DFT (PBEsol) gives TiIn₂ intermetallic (Cmmm, orthorhombic) an elastic-constant Debye temperature T_D of 298.5 K.